{"formula": "LaO2", "sg": "I4/mmm", "case": "keeping the LaN2 lattice", "xc": "OFR2", "N(E) within ~0.2 eV of E_F [states/eV per atom]": 0.264, "mean carrier speed at the Fermi energy [10⁵ m/s]": 7.631}